DFT results

According to PET-OMAD-S (machine-learned potential), Ga2AlPAs2 [Cm, monoclinic] has a frequency of the lowest Γ-point optical mode (negative values denote imaginary frequencies) of 76.24 1/cm. According to GGA-PBE, half-Heusler TiCoAs (external pressure of 5 GPa) has a frequency of the lowest Γ-point optical mode (negative values denote imaginary frequencies) of 259.8 1/cm.